Calculated properties

WC gives δ-Al3Pd2 a heat of formation of -0.8 eV atom⁻¹.
GGA-PBEsol predicts that NbRu4Ta3 in Imm2, #44 has an atomic volume of 15 A^3/atom.
GGA-PBEsol gives LaAgPt2Tl2 in Cccm a Debye temperature from elastic wave velocities of 188.6 K.
HSE predicts that As2AuGe in C2/m, #12 (-0.75% isotropic strain within the (010) plane) has an atomic volume of 20 A^3/atom.